Task: estimate the transition-state theory on r2SCAN+rVV10 (no better than guessing on published processes) result for the initial uptake of bis(cyclopentadienyl)ruthenium after the inhibitor acetic acid (100 Pa; a layer with a one-molecule gap in each cell wherever it stays) on clean TiN(100) versus amorphous SiO2 with a surface OH density of 4.1 per nm² (under 10 Pa of precursor) (remark: this method missed its lab check on sticking probabilities; first steps on ideal surfaces, not a film's selectivity; one patch of a glass that a learned potential made; the slab has a lower form; this approach missed its lab check on selectivity; uptake on TiN(100) is rough).
Answer: log10 of the uptake rate on TiN(100) over that on SiO2 (150 °C) 16.5 and log10 of the uptake rate on TiN(100) over that on SiO2 (250 °C) 13.6